Simulation summary

TiSe2, freestanding sheet, at the lattice parameters of SnSe2
functional: DFT (r2SCAN)
calculated minimum direct band gap: 0.572 eV

trigonal Te
functional: DFT-PBEsol
lattice parameter along the a axis: 4.314 Å
lattice parameter c: 5.961 Å
density ρ: 6.616 g/cm^3
average nearest-neighbor distance: 2.912 Å
shortest Te nearest-neighbor distance: 2.912 Å
measured: a = 4.45 Å (hex), density 6.24 g/cm³ (hexagonal (trigonal symmetry), 298 K)

ordered Ge0.8125Sn0.1875 (No. 8)
functional: DFT-PBEsol
average Sn-site bond length (4 nearest neighbors): 2.609 Å

YAl4N5 (No. 166), under biaxial strain of +1% in the (10-10) plane
functional: PET-MAD-S 1.6+D3(BJ) (machine-learned potential)
volume per atom: 9.5 Å³ per atom